Calculated properties

Formula, Space group, Functional, Result
Eu2 H1 Sb1, "P4/nmm, tetragonal", DFT (r2SCAN), enthalpy of formation -1.08 eV atom⁻¹
ordered Mg0.5Zn0.5Ga, "P4/mmm, tetragonal", DFT (r2SCAN), density of states at the Fermi level 0.31 per eV per atom